First-principles data

DFT-PBEsol run on Sr₂BiCl (space group R3̄m) finished: volume = 34.1 Å³/atom
DFT-PBEsol run on La₂NiSn₃ (space group Pmm2), on the lattice of La2NiGe3 finished: density of states within about 0.2 eV of the Fermi level = 0.482 states/eV per atom, Drude plasma energy (mean over directions) = 2.579 eV, resistivity times mean free path, ρλ (mean over directions) = 32.16 10⁻¹⁶ Ω m²